Calculated properties

orthorhombic BVO (BiVO₄) [Pnna], neutral oxygen vacancy (3-fold site), 48-atom cell by r²SCAN+D3(BJ)-ATM → theoretical gap between filled and empty levels 0.902 eV